First-principles data

orthorhombic Cd5SeTe4(100) surface [Imm2], 9.1 Å thin film by HSE06 => surface energy 0.24 J/m2
ZrPd2Cu [Pmmn], (100) surface, 4.6 Å film by rev-vdW-DF2 (remark: doubtful: it includes the strain energy of another functional's geometry) => surface energy 1.68 J/m2
tetragonal strontium gold nitride Sr4Au2N(100) surface [I4/mmm], 5.1 Å thin film by HSE06 (remark: doubtful: it includes the strain energy of another functional's geometry) => surface energy 0.46 J/m2
Fe2Co2PtNi [P-3m1], (10-10) surface, 3.5 Å film by PBEsol => surface energy 2.46 J/m2
orthorhombic molybdenum monoboride(100) surface, 6.3 Å thin film by PBEsol => surface energy 4.11 J/m2
tetragonal lanthanum iridium germanide LaIr4Ge6(001) surface [I-42m], 13.4 Å thin film by optB88-vdW (remark: doubtful: it includes the strain energy of another functional's geometry) => surface energy 1.11 J/m2
orthorhombic intermetallic SrAg2GaSn(010) surface [Imm2], 4.5 Å thin film by HSE06 (remark: doubtful: it includes the strain energy of another functional's geometry) => surface energy 0.73 J/m2
tetragonal intermetallic V5Ga3(100) surface [I-4m2], 5.5 Å thin film by PBEsol => surface energy 2.42 J/m2